DFT-r2SCAN run on amorphous InGaZnO4, O atom (bonded to 2 Ga and 2 Zn; to 1 In, 1 Ga and 1 Zn without the defect; 3.38 Å from the defect) at interstitial H (charge -1; as a hydroxyl; nearest metals Zn at 2.4 Å, Zn at 2.4 Å, Zn at 2.5 Å, In at 2.7 Å and Ga at 2.8 Å) (remark: not checked against measurements; a learned potential made the glass; metals trap two of the electrons, and in HSE06 such forms are almost never as stable as charge +1; includes a lasting rearrangement of the glass; without the cell's charged background, about 0.2 eV higher per unit of positive charge; with the core hole its sign may differ) finished: initial-state contribution to the O 1s binding energy shift from the average over O atoms in the defect-free film = -0.34 eV, defect-induced initial-state shift in the O 1s binding energy of the same atom = 0.00 eV
DFT-r2SCAN run on amorphous In-Ga-Zn oxide (In:Ga:Zn = 1:2:1), O atom (bonded to 1 In and 2 Ga; to 2 In and 1 Ga without the defect; 1.84 Å from the defect) at an O vacancy holding one H (charge -1; as H on metal; the missing O was bonded to 1 In, 1 Ga and 1 Zn; nearest metals In at 2.0 Å, Zn at 2.1 Å, Ga at 2.6 Å, Ga at 3.2 Å and Zn at 3.5 Å) (remark: not checked against measurements; a learned potential made the glass; metals trap two of the electrons, and in HSE06 such forms are almost never as stable as charge +1; includes a lasting rearrangement of the glass; without the cell's charged background, about 0.2 eV higher per unit of positive charge; with the core hole its sign may differ) finished: initial-state contribution to the O 1s binding energy shift from the average over O atoms in the defect-free film = -0.12 eV, defect-induced initial-state shift in the O 1s binding energy of the same atom = -0.03 eV
DFT-r2SCAN run on amorphous In-Ga-Zn-O (In:Ga:Zn = 4:2:3), O atom (bonded to 1 In, 2 Ga and 1 Zn; 2.81 Å from the defect) at an O vacancy holding two H (charge +2; as one H on metal and a hydroxyl; the missing O was bonded to 1 In, 1 Ga and 2 Zn; nearest metals Ga at 1.8 Å, Zn at 2.1 Å, In at 2.5 Å, Zn at 2.9 Å and Zn at 3.5 Å) (remark: not checked against measurements; a learned potential made the glass; without the cell's charged background, about 0.2 eV higher per unit of positive charge; with the core hole its sign may differ) finished: initial-state contribution to the O 1s binding energy shift from the average over O atoms in the defect-free film = 0.84 eV, defect-induced initial-state shift in the O 1s binding energy of the same atom = 0.82 eV
DFT-r2SCAN run on amorphous In-Ga-Zn oxide (In:Ga:Zn = 1:1:4), O atom (bonded to 1 In and 3 Zn; 2.54 Å from the defect) at interstitial H (charge -1; as H on metal; nearest metals Zn at 1.7 Å, In at 2.0 Å, Zn at 2.4 Å, Zn at 3.1 Å and Ga at 3.3 Å) (remark: not checked against measurements; a learned potential made the glass; usually not the lowest form at this charge; without the cell's charged background, about 0.2 eV higher per unit of positive charge; with the core hole its sign may differ) finished: initial-state contribution to the O 1s binding energy shift from the average over O atoms in the defect-free film = 0.04 eV, defect-induced initial-state shift in the O 1s binding energy of the same atom = -0.51 eV
DFT-r2SCAN run on amorphous In-Zn oxide (In:Zn = 1:2), O atom (bonded to 2 In and 2 Zn; 3.22 Å from the defect) at interstitial H (charge -1; as a hydroxyl; nearest metals Zn at 2.5 Å, Zn at 2.5 Å, Zn at 2.7 Å, In at 2.9 Å and Zn at 3.1 Å) (remark: not checked against measurements; a learned potential made the glass; it may ionize in a larger cell; metals trap two of the electrons, and in HSE06 such forms are almost never as stable as charge +1; includes a lasting rearrangement of the glass; without the cell's charged background, about 0.2 eV higher per unit of positive charge; with the core hole its sign may differ) finished: initial-state contribution to the O 1s binding energy shift from the average over O atoms in the defect-free film = -0.34 eV, defect-induced initial-state shift in the O 1s binding energy of the same atom = -0.06 eV
DFT-r2SCAN run on a-InZnO (In:Zn = 1:1), O atom (bonded to 2 In and 2 Zn; to 4 Zn without the defect; 1.55 Å from the defect) at an O vacancy holding one H (charge +1; as H on metal; the missing O was bonded to 3 In and 1 Zn; nearest metals In at 2.0 Å, In at 2.3 Å, In at 2.5 Å, Zn at 2.6 Å and Zn at 2.6 Å) (remark: not checked against measurements; a learned potential made the glass; without the cell's charged background, about 0.2 eV higher per unit of positive charge; with the core hole its sign may differ) finished: initial-state contribution to the O 1s binding energy shift from the average over O atoms in the defect-free film = 0.03 eV, defect-induced initial-state shift in the O 1s binding energy of the same atom = 0.11 eV
DFT-r2SCAN run on amorphous In-Ga-Zn oxide (In:Ga:Zn = 1:1:2), O atom (bonded to 1 In, 1 Ga and 2 Zn; 3.04 Å from the defect) at an O vacancy (charge +2; the missing O was bonded to 1 In and 2 Ga; nearest metals In at 2.2 Å, Ga at 3.0 Å, Ga at 3.0 Å, Zn at 3.1 Å and Ga at 3.4 Å) (remark: not checked against measurements; a learned potential made the glass; without the cell's charged background, about 0.2 eV higher per unit of positive charge; with the core hole its sign may differ) finished: initial-state contribution to the O 1s binding energy shift from the average over O atoms in the defect-free film = 0.17 eV, defect-induced initial-state shift in the O 1s binding energy of the same atom = -0.07 eV
DFT-r2SCAN run on amorphous In-Ga-Zn-O (In:Ga:Zn = 3:1:2), O atom (bonded to 4 In; 2.57 Å from the defect) at an O vacancy holding two H (charge 0; as two H on metals; the missing O was bonded to 4 In; nearest metals In at 1.9 Å, In at 2.2 Å, In at 2.4 Å, In at 2.4 Å and Ga at 3.4 Å) (remark: not checked against measurements; a learned potential made the glass; with the core hole its sign may differ) finished: initial-state contribution to the O 1s binding energy shift from the average over O atoms in the defect-free film = 0.68 eV, defect-induced initial-state shift in the O 1s binding energy of the same atom = 0.10 eV
DFT-r2SCAN run on a-InGaO (In:Ga = 3:1), O atom (bonded to 3 In and 1 Ga; 3.70 Å from the defect) at interstitial H (charge -1; as H on metal; nearest metals In at 1.8 Å, In at 1.9 Å, Ga at 2.8 Å, Ga at 3.2 Å and In at 3.5 Å) (remark: not checked against measurements; a learned potential made the glass; usually not the lowest form at this charge; without the cell's charged background, about 0.2 eV higher per unit of positive charge; with the core hole its sign may differ) finished: initial-state contribution to the O 1s binding energy shift from the average over O atoms in the defect-free film = 0.12 eV, defect-induced initial-state shift in the O 1s binding energy of the same atom = -0.11 eV
DFT-r2SCAN run on amorphous In2O3, O atom (neighbours In at 2.05 Å (which has 4 O), In at 2.07 Å (5 O), In at 2.08 Å (5 O)), defect-free, quenched sample 2 (remark: not checked against measurements; a learned potential made the glass) finished: initial-state contribution to the O 1s binding energy shift from the average over O atoms in the defect-free film = -0.11 eV
DFT-r2SCAN run on a-GaZnO (Ga:Zn = 1:5), O atom (bonded to 3 Zn; 2.53 Å from the defect) at interstitial H (charge -1; as H on metal; nearest metals Zn at 1.6 Å, Zn at 1.7 Å, Zn at 3.2 Å, Zn at 3.2 Å and Zn at 3.2 Å) (remark: not checked against measurements; a learned potential made the glass; usually not the lowest form at this charge; without the cell's charged background, about 0.2 eV higher per unit of positive charge; with the core hole its sign may differ) finished: initial-state contribution to the O 1s binding energy shift from the average over O atoms in the defect-free film = -1.13 eV, defect-induced initial-state shift in the O 1s binding energy of the same atom = -0.41 eV
DFT-r2SCAN run on amorphous In-Ga-Zn-O (In:Ga:Zn = 2:3:1), O atom (bonded to 1 In, 1 Ga and 1 Zn; 3.53 Å from the defect) at an O vacancy holding one H (charge -1; as H on metal; the missing O was bonded to 2 In and 1 Ga; nearest metals Ga at 1.8 Å, In at 2.2 Å, In at 2.2 Å, Ga at 3.4 Å and In at 3.5 Å) (remark: not checked against measurements; a learned potential made the glass; it may ionize in a larger cell; metals trap two of the electrons, and in HSE06 such forms are almost never as stable as charge +1; includes a lasting rearrangement of the glass; without the cell's charged background, about 0.2 eV higher per unit of positive charge; with the core hole its sign may differ) finished: initial-state contribution to the O 1s binding energy shift from the average over O atoms in the defect-free film = 0.10 eV, defect-induced initial-state shift in the O 1s binding energy of the same atom = 0.35 eV
DFT-r2SCAN run on amorphous In-Ga-Zn-O (In:Ga:Zn = 3:2:1), O atom (bonded to 1 In and 2 Ga; to 2 Ga without the defect; 3.72 Å from the defect) at an O vacancy (charge +2; the missing O was bonded to 2 In, 1 Ga and 1 Zn; nearest metals Zn at 2.5 Å, In at 2.8 Å, Ga at 2.8 Å, In at 3.3 Å and In at 3.5 Å) (remark: not checked against measurements; a learned potential made the glass; includes a lasting rearrangement of the glass; without the cell's charged background, about 0.2 eV higher per unit of positive charge; with the core hole its sign may differ) finished: initial-state contribution to the O 1s binding energy shift from the average over O atoms in the defect-free film = 0.20 eV, defect-induced initial-state shift in the O 1s binding energy of the same atom = 0.21 eV
DFT-r2SCAN run on amorphous In-Ga oxide (In:Ga = 1:1), O atom (bonded to 3 In; to 3 In and 1 Ga without the defect; 1.62 Å from the defect) at interstitial H (charge -1; as a hydroxyl; nearest metals Ga at 2.5 Å, In at 2.6 Å, In at 2.8 Å, In at 2.9 Å and In at 3.0 Å) (remark: not checked against measurements; a learned potential made the glass; metals trap two of the electrons, and in HSE06 such forms are almost never as stable as charge +1; includes a lasting rearrangement of the glass; without the cell's charged background, about 0.2 eV higher per unit of positive charge; with the core hole its sign may differ) finished: initial-state contribution to the O 1s binding energy shift from the average over O atoms in the defect-free film = -0.40 eV, defect-induced initial-state shift in the O 1s binding energy of the same atom = -1.20 eV
DFT-r2SCAN run on amorphous In-Ga-Zn oxide (In:Ga:Zn = 2:1:2), O atom (bonded to 3 In; 2.86 Å from the defect) at interstitial H (charge +1; as a hydroxyl; nearest metals In at 2.6 Å, Zn at 2.7 Å, In at 2.7 Å, In at 2.7 Å and In at 2.8 Å) (remark: not checked against measurements; a learned potential made the glass; without the cell's charged background, about 0.2 eV higher per unit of positive charge; with the core hole its sign may differ) finished: initial-state contribution to the O 1s binding energy shift from the average over O atoms in the defect-free film = 0.30 eV, defect-induced initial-state shift in the O 1s binding energy of the same atom = 0.10 eV
DFT-r2SCAN run on a-InZnO (In:Zn = 1:3), O atom (bonded to 1 In and 3 Zn; 3.83 Å from the defect) at interstitial H (charge -1; as a hydroxyl; nearest metals Zn at 2.2 Å, Zn at 2.4 Å, Zn at 2.4 Å, Zn at 2.4 Å and Zn at 2.4 Å) (remark: not checked against measurements; a learned potential made the glass; it may ionize in a larger cell; metals trap two of the electrons, and in HSE06 such forms are almost never as stable as charge +1; without the cell's charged background, about 0.2 eV higher per unit of positive charge; with the core hole its sign may differ) finished: initial-state contribution to the O 1s binding energy shift from the average over O atoms in the defect-free film = 0.04 eV, defect-induced initial-state shift in the O 1s binding energy of the same atom = 0.00 eV
DFT-r2SCAN run on a-GaZnO (Ga:Zn = 1:2), O atom (bonded to 1 Ga and 3 Zn; 3.71 Å from the defect) at an O vacancy holding two H (charge +2; as one H on metal and a hydroxyl; the missing O was bonded to 2 Ga and 1 Zn; nearest metals Ga at 1.8 Å, Ga at 1.9 Å, Zn at 2.3 Å, Zn at 2.7 Å and Zn at 3.6 Å) (remark: not checked against measurements; a learned potential made the glass; without the cell's charged background, about 0.2 eV higher per unit of positive charge; with the core hole its sign may differ) finished: initial-state contribution to the O 1s binding energy shift from the average over O atoms in the defect-free film = 0.72 eV, defect-induced initial-state shift in the O 1s binding energy of the same atom = 0.22 eV
DFT-r2SCAN run on amorphous In-Ga-Zn-O (In:Ga:Zn = 1:3:2), O atom (bonded to 2 In and 1 Ga; 2.77 Å from the defect) at an O vacancy holding two H (charge +2; as one H on metal and a hydroxyl; the missing O was bonded to 2 In, 1 Ga and 1 Zn; nearest metals Ga at 1.7 Å, In at 2.2 Å, Zn at 2.6 Å, In at 2.7 Å and Ga at 3.7 Å) (remark: not checked against measurements; a learned potential made the glass; without the cell's charged background, about 0.2 eV higher per unit of positive charge; with the core hole its sign may differ) finished: initial-state contribution to the O 1s binding energy shift from the average over O atoms in the defect-free film = 0.11 eV, defect-induced initial-state shift in the O 1s binding energy of the same atom = 0.06 eV
DFT-r2SCAN run on amorphous In-Ga-Zn-O (In:Ga:Zn = 5:1:3), O atom (bonded to 3 In and 1 Zn; 3.03 Å from the defect) at an O vacancy holding one H (charge +1; as H on metal; the missing O was bonded to 2 In and 1 Zn; nearest metals In at 2.1 Å, In at 2.1 Å, Zn at 2.2 Å, In at 3.2 Å and Zn at 3.2 Å) (remark: not checked against measurements; a learned potential made the glass; without the cell's charged background, about 0.2 eV higher per unit of positive charge; with the core hole its sign may differ) finished: initial-state contribution to the O 1s binding energy shift from the average over O atoms in the defect-free film = 0.98 eV, defect-induced initial-state shift in the O 1s binding energy of the same atom = -0.07 eV
DFT-r2SCAN run on amorphous In-Ga-Zn-O (In:Ga:Zn = 4:1:1), O atom (bonded to 3 In and 1 Ga; 2.51 Å from the defect) at interstitial H (charge -1; as H on metal; nearest metals In at 1.8 Å, In at 2.1 Å, Zn at 2.2 Å, Zn at 2.8 Å and Ga at 3.0 Å) (remark: not checked against measurements; a learned potential made the glass; the structure isn't a minimum in HSE06; usually not the lowest form at this charge; without the cell's charged background, about 0.2 eV higher per unit of positive charge; with the core hole its sign may differ) finished: initial-state contribution to the O 1s binding energy shift from the average over O atoms in the defect-free film = 0.21 eV, defect-induced initial-state shift in the O 1s binding energy of the same atom = -0.10 eV
DFT-r2SCAN run on a-GaZnO (Ga:Zn = 2:1), O atom (bonded to 2 Ga and 1 Zn; 2.60 Å from the defect) at an O vacancy holding one H (charge -1; as H on metal; the missing O was bonded to 3 Ga; nearest metals Ga at 1.9 Å, Ga at 1.9 Å, Ga at 2.3 Å, Zn at 3.2 Å and Ga at 3.3 Å) (remark: not checked against measurements; a learned potential made the glass; metals trap two of the electrons, and in HSE06 such forms are almost never as stable as charge +1; without the cell's charged background, about 0.2 eV higher per unit of positive charge; with the core hole its sign may differ) finished: initial-state contribution to the O 1s binding energy shift from the average over O atoms in the defect-free film = 0.01 eV, defect-induced initial-state shift in the O 1s binding energy of the same atom = -0.08 eV
DFT-r2SCAN run on amorphous In-Ga-Zn-O (In:Ga:Zn = 2:1:1), O atom (bonded to 3 In and 1 Zn; 3.13 Å from the defect) at an O vacancy holding one H (charge +1; as H on metal; the missing O was bonded to 2 In and 2 Zn; nearest metals Zn at 2.0 Å, In at 2.2 Å, In at 2.2 Å, Zn at 2.5 Å and Zn at 3.5 Å) (remark: not checked against measurements; a learned potential made the glass; without the cell's charged background, about 0.2 eV higher per unit of positive charge; with the core hole its sign may differ) finished: initial-state contribution to the O 1s binding energy shift from the average over O atoms in the defect-free film = 0.42 eV, defect-induced initial-state shift in the O 1s binding energy of the same atom = 0.31 eV
DFT-r2SCAN run on amorphous Ga2O3, O atom (bonded to 4 Ga; 3.73 Å from the defect) at interstitial H (charge +1; as a hydroxyl; nearest metals Ga at 2.2 Å, Ga at 2.3 Å, Ga at 2.6 Å, Ga at 2.9 Å and Ga at 2.9 Å) (remark: not checked against measurements; a learned potential made the glass; includes a lasting rearrangement of the glass; without the cell's charged background, about 0.2 eV higher per unit of positive charge; with the core hole its sign may differ) finished: initial-state contribution to the O 1s binding energy shift from the average over O atoms in the defect-free film = 0.31 eV, defect-induced initial-state shift in the O 1s binding energy of the same atom = -0.04 eV